Computed values

* monoclinic zirconium dioxide in P2_1/c, native Zr interstitial, charge -1, spin 1/2, about C1 symmetry, nucleus: Zr with 7 O at 2.04 to 2.34 Å, 4.19 Å from the atom with the most spin: HSE (remark: hardly checked against measurements for such a metal; much of the isotropic part may be the PAW potential's error; the isotropic part is numerically unsure by about 3 MHz; the orbital term is left out, and may be large; the isotropic part lacks core polarization) ⁹¹Zr hyperfine interaction tensor eigenvalue closest to zero -6.21 MHz, ⁹¹Zr principal hyperfine coupling constant of intermediate magnitude -9.55 MHz, A(⁹¹Zr) principal value (largest in magnitude) -12.8 MHz